Computed values

| crystal | symmetry | case | functional | remark | surface energy [J/m2] |
|---|---|---|---|---|---|
| AuInTe₂ | P3m1, #156 | (112̄0) face, 9.1 Å film | MACE-MPA-0 (machine-learned potential) | - | 0.2 |
| B2 cobalt monoaluminide | - | (110) face, 6.0 Å film | PBE | - | 2.3 |
| ZrSnO4 | I41/amd | (001) surface, 6.9 Å film | LAK | doubtful: it includes the strain energy of another functional's geometry | 2.3 |
| ScAlN2 | R-3m | (11-20) surface, 7.6 Å film | SCAN | doubtful: it includes the strain energy of another functional's geometry | 2.9 |
| emplectite CuBiS₂ | - | (100) face, 15.4 Å film | r2SCAN | doubtful: it includes the strain energy of another functional's geometry | 0.4 |
| Ag₂CO₃ (disilver carbonate) | P2₁/m, #11 | (001) face, 9.8 Å film | SevenNet-0 (machine-learned potential) | - | 0.3 |
| MoP (molybdenum monophosphide) | P6̄m2, #187 | (112̄0) face, 8.0 Å film | WC | doubtful: it includes the strain energy of another functional's geometry | 2.7 |
| YPb2TaO6 | Amm2 | (010) surface, 12.4 Å film | PBE | - | 0.5 |